Computed values

| Crystal | Theory | Result |
|---|---|---|
| the gas-phase abstraction RhCl3 + SiH3 → RhCl2 + SiH3Cl | ωB97X-D3(BJ) | Hirshfeld charge on the Rh in the first product 0.49 e; Si-Cl distance (new bond in the second product) 2.05 Å; Si-Cl Mayer bond order (new bond in the second product) 1.13; Hirshfeld charge on the Si in the second product 0.34 e |
| the gas-phase abstraction RhCl(PF3)2 + H → Rh(PF3)2 + HCl | ωB97X-D3(BJ) | Hirshfeld charge on the Rh in the first product 0.07 e; H-Cl distance (new bond in the second product) 1.28 Å; H-Cl Mayer bond order (new bond in the second product) 0.99 |